PBEsol+D3(BJ)+SOC predicts that a free-standing 2D crystal of 4H-SnS2 [P63mc] (4 monolayers) (remark: doubtful) has a conduction band minimum below the vacuum level of 5.41 eV. Measurements on SnS2 (P-3m1) find an electron affinity of 4.2 eV.
PBE predicts that SnSe2(001) [Fd-3m] (thickness t = 11.1 Å) has a conduction band minimum below the vacuum level of 5.40 eV. Measurements on SnSe2 (P-3m1) find an electron affinity of 5.18 eV (n-type).
SCAN predicts that InGaAl2P4(11-20) [P3m1] (thickness t = 5.9 Å) has a conduction band minimum below the vacuum level of 4.50 eV.
r2SCAN+D3(BJ) gives a free-standing 2D crystal of SnZnSe2 [R3m] (1 layer thick) (remark: doubtful) a conduction band minimum below the vacuum level of 4.90 eV.